Calculated properties

| formula | symmetry | system | method | remark | result |
|---|---|---|---|---|---|
| aluminum antimonide | F-43m | Tl_Al at the (111) intrinsic stacking fault, charge state 0 | HSE06 on r2SCAN geometries (VASP) | not checked against measurements | ΔE_seg (site adjacent to the fault plane, nearest position, negative = segregation favored) -0.013 eV |
| nickel monoaluminide | Pm-3m | Pd substituting for Al at the (112) antiphase boundary, fault vector 1/2[11-1] | r2SCAN meta-GGA | not checked against measurements | ΔE_seg (site adjacent to the fault plane, nearest position, negative = segregation favored) -0.740 eV |
| Ir | Fm-3m | Ir vacancy at the coherent twin boundary on (111) | RPBE on r2SCAN geometries | not checked against measurements | ΔE_seg (site adjacent to the fault plane, nearest position, negative = segregation favored) -0.224 eV |
| gallium arsenide | F-43m | Te substituting for As at the (110) antiphase boundary, translated along the interface relative to the ideal geometry, total charge +1 | r2SCAN (VASP) | not checked against measurements | ΔE_seg (site adjacent to the fault plane, nearest position, negative = segregation favored) 0.177 eV; ΔE_seg (most favorable site near the fault, negative = segregation favored) 0.002 eV |
| boron nitride | F-43m | interstitial He atom at an intrinsic stacking fault (ISF) on (111), charge state 0 | PBEsol on r2SCAN geometries | not checked against measurements | ΔE_seg, most favourable site in the fault, negative values favouring segregation -0.720 eV |
| ruthenium | P6_3/mmc | Ta solute atom at an Ru lattice site near the I2 SF on (0001) | PBEsol on r2SCAN geometries | not checked against measurements | ΔE_seg (site adjacent to the fault plane, nearest position, negative = segregation favored) -0.283 eV |
| silicon carbide | F-43m | Al substituting for Si at the (110) antiphase boundary, translated along the interface relative to the ideal geometry, total charge -1 | PBEsol on r2SCAN geometries | not checked against measurements; the reference site may not be converged | ΔE_seg (site adjacent to the fault plane, nearest position, negative = segregation favored) 0.518 eV; ΔE_seg (most favorable site near the fault, negative = segregation favored) -0.049 eV |
| tantalum disilicide | P6_222 | Si-site O at a (0001) planar stacking fault (SF), fault vector 1/6[2-1-10] | PBEsol on r2SCAN geometries | not checked against measurements; a lower structure may be missing | ΔE_seg (site adjacent to the fault plane, nearest position, negative = segregation favored) -0.037 eV; ΔE_seg (most favorable site near the fault, negative = segregation favored) -0.233 eV |
| Ge | Fd-3m | interstitial Pd at the coherent twin boundary on (111), charge 0 | HSE06 on r2SCAN geometries (VASP) | not checked against measurements; the reference site may not be converged | ΔE_seg, most favourable site in the fault, negative values favouring segregation -0.088 eV |
| Br in place of one Si atom 1.5 Å below the Si-terminated IrSi(011) surface | - | axes b < a < c | BEEF-vdW on rescaled rev-vdW-DF2 geometries | the same calculation in rev-vdW-DF2 missed its lab check on pure metals; metastable, as the impurity lies over 1 eV lower away from the site; reference state: a whole plane shifted sideways, so it may depend on the slab's size | segregation energy ΔE_seg referenced to a like site 4.5 Å beneath the surface (negative values favour this site) -0.01 eV |
| Cu in place of one Sc atom in the top plane of the Sc-terminated ScSi(010) surface | - | axes c < a < b | rev-vdW-DF2 | this method missed its lab check on pure metals; reference state: run without spin, though it may be magnetic | segregation energy ΔE_seg referenced to a like site 4.8 Å beneath the surface (negative values favour this site) -0.84 eV |
| Ti in place of one Si atom 3.1 Å below the Ni-terminated δ-Ni2Si(100) surface | - | axes b < a < c | rev-vdW-DF2 | this method missed its lab check on pure metals | segregation energy ΔE_seg referenced to a like site 3.5 Å beneath the surface (negative values favour this site) 0.00 eV |
| platinum | Fm-3m | Mg substituting for Pt at the (111) coherent twin boundary | RPBE on r2SCAN geometries | not checked against measurements | ΔE_seg (site adjacent to the fault plane, nearest position, negative = segregation favored) 0.008 eV; ΔE_seg (most favorable site near the fault, negative = segregation favored) -0.045 eV |
| Hf incorporated at one Si lattice site in the surface plane of CoSi(100) with mixed Co–Si termination | - | - | RPBE on rescaled rev-vdW-DF2 geometries | the same calculation in rev-vdW-DF2 missed its lab check on pure metals | segregation energy ΔE_seg referenced to a like site 4.4 Å beneath the surface (negative values favour this site) -0.86 eV |
| niobium | Im-3m | In substituting for Nb at the (112) coherent twin boundary, translated along the interface relative to the ideal geometry | PBEsol on r2SCAN geometries | not checked against measurements; the reference site may not be converged | ΔE_seg (site adjacent to the fault plane, nearest position, negative = segregation favored) -0.055 eV |
| rhodium aluminide | Pm-3m | Ta substituting for Al at the (110) antiphase boundary, shift vector 1/2[1-11], laterally offset from the ideal fault structure | PBEsol on r2SCAN geometries | not checked against measurements | ΔE_seg (site adjacent to the fault plane, nearest position, negative = segregation favored) -0.895 eV |
| gallium phosphide | F-43m | Ge substituting for P at the (110) antiphase boundary, translated along the interface relative to the ideal geometry, total charge -1 | HSE06 on r2SCAN geometries (VASP) | not checked against measurements; the reference site may not be converged | ΔE_seg (site adjacent to the fault plane, nearest position, negative = segregation favored) -0.410 eV |
| Hf substituting for one Co atom at a depth of 0.7 Å in Si-terminated CoSi2(111) | - | - | r2SCAN+rVV10 on rescaled rev-vdW-DF2 geometries | the same calculation in rev-vdW-DF2 missed its lab check on pure metals; the thin clean slab is slightly more stable with its upper planes slid; reference state: a host atom moved far off its site | segregation energy ΔE_seg referenced to a like site 3.8 Å beneath the surface (negative values favour this site) -0.92 eV |
| zinc telluride | F-43m | Li substituting for Zn at the (111) coherent twin boundary, ortho-twin, in the -1 charge state | HSE06 on r2SCAN geometries | not checked against measurements | dopant segregation energy at the site closest to the fault plane, taken from the side of the polar fault with the lower dopant energy, negative values meaning segregation is favored 0.002 eV |
| Pt-doped Al(111) (one substitutional Pt in the topmost layer) | - | - | RPBE on rescaled rev-vdW-DF2 geometries | the same calculation in rev-vdW-DF2 missed its lab check on pure metals; reference state: run without spin, though it may be magnetic | segregation energy ΔE_seg referenced to a like site 4.7 Å beneath the surface (negative values favour this site) -0.01 eV |
| gallium nitride | P6_3mc | S substituting for N at the I1 intrinsic stacking fault on (0001), charge state +1 | r2SCAN meta-GGA | not checked against measurements | dopant segregation energy at the site closest to the fault plane, taken from the side of the polar fault with the lower dopant energy, negative values meaning segregation is favored 0.027 eV; dopant segregation energy at the most favorable site near the fault, taken from the side of the polar fault with the lower dopant energy, negative values meaning segregation is favored -0.021 eV |
| molybdenum | Im-3m | P substituting for Mo at the (112) coherent twin boundary | PBEsol on r2SCAN geometries | not checked against measurements | ΔE_seg (site adjacent to the fault plane, nearest position, negative = segregation favored) -0.117 eV; ΔE_seg (most favorable site near the fault, negative = segregation favored) -0.394 eV |
| zinc oxide | P6_3mc | H interstitial at the (11-20) prismatic stacking fault, R = 1/2[1-101], q = +1 | HSE06 on r2SCAN geometries | not checked against measurements | ΔE_seg, most favourable site in the fault, negative values favouring segregation -0.679 eV |
| cadmium sulphide | P6_3mc | Br solute atom at an S lattice site near the I2 SF on (0001), charge state +1 | PBEsol on r2SCAN geometries | not checked against measurements | dopant segregation energy at the site closest to the fault plane, taken from the side of the polar fault with the lower dopant energy, negative values meaning segregation is favored 0.026 eV; dopant segregation energy at the most favorable site near the fault, taken from the side of the polar fault with the lower dopant energy, negative values meaning segregation is favored 0.004 eV |